Calculated properties

the aqueous equilibrium [Ge(C2O4)(OH)4]²⁻ + C2H2O4 ⇌ [Ge(C2O4)2(OH)2]²⁻ + 2 H2O (ligand, in any protonation state: oxalate) was studied in r2SCAN-D4/SMD//B3LYP-D4 with 12 explicit outer waters (remark: not checked against measurements, and ωB97M-V/SMD's mean absolute error on binding constants is 2.5 log units), where its log K at 25 °C equals 10.4.
[Hf(C2H3O2)(OH)5]²⁻(aq) + C2H4O2(aq) ⇌ [Hf(C2H3O2)2(OH)4]²⁻(aq) + H2O (ligand, in any protonation state: acetate) was studied in ωB97M-V/SMD//B3LYP-D4 with 12 explicit outer waters (remark: not checked against measurements, and ωB97M-V/SMD's mean absolute error on binding constants is 2.5 log units), where its log K at 25 °C equals 4.8 and its standard Gibbs free energy of reaction at 25 °C equals -27.5 kJ/mol.
[Ge(OH)6]²⁻(aq) + C9H7NO(aq) ⇌ [Ge(C9H6NO)(OH)5]²⁻(aq) + H2O (ligand, in any protonation state: 8-hydroxyquinolinate) was studied in LC-ωPBE-D3(BJ)/SMD//B3LYP-D4 with no outer waters (remark: not checked against measurements, and ωB97M-V/SMD's mean absolute error on binding constants is 9.3 log units), where its log K at 25 °C equals -0.3.
the aqueous equilibrium [WO3(OH)]⁻ + C4H6O5 ⇌ [WO2(C4H4O5)(OH)]⁻ + H2O (ligand, in any protonation state: L-malate) was studied in ωB97M-V/SMD//B3LYP-D4 with 12 explicit outer waters plus a DLPNO-CCSD(T) correction found without them (remark: not checked against measurements, and ωB97M-V/SMD's mean absolute error on binding constants is 2.5 log units), where its log K at 25 °C equals 9.0.
the reaction [Zr(H3SiO4)(OH)(H2O)6]²⁺ + H4SiO4 ⇌ [Zr(H3SiO4)2(H2O)6]²⁺ + H2O in aqueous solution (ligand, in any protonation state: silicate) was studied in PBE0-D3(BJ)/SMD//B3LYP-D4 with 12 explicit outer waters (remark: not checked against measurements, and ωB97M-V/SMD's mean absolute error on binding constants is 2.5 log units), where its log K at 25 °C equals 1.9.
the aqueous equilibrium [Zr(OH)4(H2O)2] + C5H9NO2 ⇌ [Zr(C5H8NO2)(OH)3(H2O)] + 2 H2O (ligand, in any protonation state: L-prolinate) was studied in r2SCAN-D4/SMD//B3LYP-D4 with 12 explicit outer waters (remark: not checked against measurements, and ωB97M-V/SMD's mean absolute error on binding constants is 2.5 log units), where its log K at 25 °C equals -0.9.
[Hf(OH)2(H2O)6]²⁺ + C10H16N2O8 = [Hf(C10H14N2O8)(H2O)2]²⁺ + 6 H2O (aqueous) (ligand, in any protonation state: ethylenediaminetetraacetate) was studied in PBE0-D3(BJ)/SMD//B3LYP-D4 with 12 explicit outer waters (remark: not checked against measurements, and ωB97M-V/SMD's mean absolute error on binding constants is 2.5 log units), where its log K at 25 °C equals 20.0.
the aqueous equilibrium [Zr(OH)4(H2O)2] + H3P2O7⁻ + H⁺ ⇌ [Zr(P2O7)(H2O)6] (ligand, in any protonation state: pyrophosphate) was studied in r2SCAN-D4/SMD//B3LYP-D4 with no outer waters and a literature proton hydration energy (remark: not checked against measurements, and ωB97M-V/SMD's mean absolute error on binding constants is 9.3 log units), where its log K at 25 °C equals 16.7.
Within ωB97M-V/SMD//B3LYP-D4 with 12 explicit outer waters, ligand substitution in aqueous medium ([RuO(OH)4] + C2H2O4 ⇄ [RuO2(C2O4)(H2O)] + 2 H2O) (ligand, in any protonation state: oxalate) (remark: not checked against measurements, and ωB97M-V/SMD's mean absolute error on binding constants is 2.5 log units; a structure keeps a stray imaginary mode) is found to have a log K at 25 °C of 1.7 and a standard Gibbs free energy of reaction at 25 °C of -9.9 kJ/mol.
the reaction [AsO2(H3SiO4)(OH)]⁻ + H4SiO4 ⇌ [AsO2(H3SiO4)2]⁻ + H2O in aqueous solution (ligand, in any protonation state: silicate) was studied in ωB97M-V/C-PCM//B3LYP-D4 with no outer waters (remark: not checked against measurements, and ωB97M-V/SMD's mean absolute error on binding constants is 9.3 log units), where its log K at 25 °C equals 0.5.
the reaction [MoO(OH)3(H2O)] + C4H6O6 ⇌ [MoO(C4H4O6)(OH)(H2O)2] + H2O in aqueous solution (ligand, in any protonation state: L-tartrate) was studied in LC-ωPBE-D3(BJ)/SMD//B3LYP-D4 with no outer waters (remark: not checked against measurements, and ωB97M-V/SMD's mean absolute error on binding constants is 9.3 log units), where its log K at 25 °C equals 4.1.
Within ωB97M-V/C-PCM//B3LYP-D4 with no outer waters, [Zr(OH)2(H2O)6]²⁺ + C2H4O3 = [Zr(C2H3O3)(OH)(H2O)5]²⁺ + 2 H2O (aqueous) (ligand, in any protonation state: glycolate) (remark: not checked against measurements, and ωB97M-V/SMD's mean absolute error on binding constants is 9.3 log units) is found to have a log K at 25 °C of 3.6.
Within PBE0-D3(BJ)/SMD//B3LYP-D4 with no outer waters, [TiO(C6H4O2)(OH)2]²⁻(aq) + C6H6O2(aq) ⇌ [Ti(C6H4O2)2(OH)2]²⁻(aq) + H2O (ligand, in any protonation state: catecholate) (remark: not checked against measurements, and ωB97M-V/SMD's mean absolute error on binding constants is 9.3 log units) is found to have a log K at 25 °C of 9.8.
the aqueous equilibrium [MoO3(C6H4O2)]²⁻ + C6H6O2 ⇌ [MoO2(C6H4O2)2]²⁻ + H2O (ligand, in any protonation state: catecholate) was studied in r2SCAN-D4/SMD//B3LYP-D4 with no outer waters (remark: not checked against measurements, and ωB97M-V/SMD's mean absolute error on binding constants is 9.3 log units), where its log K at 25 °C equals 5.2.
Within LC-ωPBE-D3(BJ)/SMD//B3LYP-D4 with no outer waters, the reaction [Sb(OH)3] + H4SiO4 ⇌ [Sb(H3SiO4)(OH)2] + H2O in aqueous solution (ligand, in any protonation state: silicate) (remark: not checked against measurements, and ωB97M-V/SMD's mean absolute error on binding constants is 9.3 log units) is found to have a log K at 25 °C of 0.5.
Within PBE0-D3(BJ)/SMD//B3LYP-D4 with no outer waters, the reaction [Te(HPO4)(OH)5]⁻ + H3PO4 ⇌ [TeO(H2PO4)2(OH)3]⁻ + H2O in aqueous solution (ligand, in any protonation state: phosphate) (remark: not checked against measurements, and ωB97M-V/SMD's mean absolute error on binding constants is 9.3 log units) is found to have a log K at 25 °C of 2.9.
Within ωB97M-V/SMD//B3LYP-D4 with 12 explicit outer waters, [Zr(OH)2(H2O)6]²⁺ + C2H6O2 = [Zr(C2H5O2)(OH)(H2O)5]²⁺ + 2 H2O (aqueous) (ligand, in any protonation state: ethylene glycol) (remark: not checked against measurements, and ωB97M-V/SMD's mean absolute error on binding constants is 2.5 log units) is found to have a log K at 25 °C of 0.9 and a standard Gibbs free energy of reaction at 25 °C of -5.0 kJ/mol.
the reaction [Hf(OH)4(H2O)2] + C6H6O3 ⇌ [Hf(C6H5O3)(OH)3(H2O)2] + H2O in aqueous solution (ligand, in any protonation state: maltolate) was studied in r2SCAN-D4/SMD//B3LYP-D4 with 12 explicit outer waters (remark: not checked against measurements, and ωB97M-V/SMD's mean absolute error on binding constants is 2.5 log units), where its log K at 25 °C equals 9.8.
the aqueous-phase association [Ge(OH)4] + C6H6O ⇌ [Ge(C6H5O)(OH)3(H2O)] (ligand, in any protonation state: phenolate) was studied in DLPNO-CCSD(T)/CBS//B3LYP-D4 plus ωB97M-V/SMD solvation with no outer waters (remark: not checked against measurements, and ωB97M-V/SMD's mean absolute error on binding constants is 9.3 log units), where its log K at 25 °C equals -8.1.
Within PBE0-D3(BJ)/SMD//B3LYP-D4 with no outer waters, [Ti(PO4)(OH)3(H2O)]²⁻(aq) + H3PO4(aq) ⇌ [Ti(HPO4)2(OH)2(H2O)]²⁻(aq) + H2O (ligand, in any protonation state: phosphate) (remark: not checked against measurements, and ωB97M-V/SMD's mean absolute error on binding constants is 9.3 log units) is found to have a log K at 25 °C of 14.2.
the reaction of [Ge(OH)5]⁻ with C3H6O3 in water to give [Ge(C3H4O3)(OH)3]⁻ and 2 H2O (ligand, in any protonation state: L-lactate) was studied in ωB97M-V/SMD//B3LYP-D4 with 12 explicit outer waters (remark: not checked against measurements, and ωB97M-V/SMD's mean absolute error on binding constants is 2.5 log units), where its log K at 25 °C equals 8.8 and its standard Gibbs free energy of reaction at 25 °C equals -50.1 kJ/mol.
the aqueous equilibrium [Hf(OH)2(H2O)6]²⁺ + C2H4O3 ⇌ [Hf(C2H2O3)(H2O)6]²⁺ + 2 H2O (ligand, in any protonation state: glycolate) was studied in LC-ωPBE-D3(BJ)/SMD//B3LYP-D4 with no outer waters (remark: not checked against measurements, and ωB97M-V/SMD's mean absolute error on binding constants is 9.3 log units), where its log K at 25 °C equals 7.2.
the aqueous equilibrium [TaO(OH)4(H2O)]⁻ + C2H5NO2 ⇌ [TaO(C2H4NO2)(OH)3]⁻ + 2 H2O (ligand, in any protonation state: acetohydroxamate) was studied in PBE0-D3(BJ)/SMD//B3LYP-D4 with no outer waters (remark: not checked against measurements, and ωB97M-V/SMD's mean absolute error on binding constants is 9.3 log units), where its log K at 25 °C equals 8.6.
Within ωB97M-V/SMD//B3LYP-D4 with 12 explicit outer waters, the aqueous equilibrium [Hf(OH)2(H2O)6]²⁺ + C3H6O3 ⇌ [Hf(C3H4O3)(H2O)6]²⁺ + 2 H2O (ligand, in any protonation state: L-lactate) (remark: not checked against measurements, and ωB97M-V/SMD's mean absolute error on binding constants is 2.5 log units) is found to have a log K at 25 °C of 9.5 and a standard Gibbs free energy of reaction at 25 °C of -54.2 kJ/mol.